First-principles data

Within AM05, Mo$_2$HfTaP$_4$ in Amm2, #38 (on the lattice of TaNbMo2P4) is found to have a calculated band gap of 0.00 eV.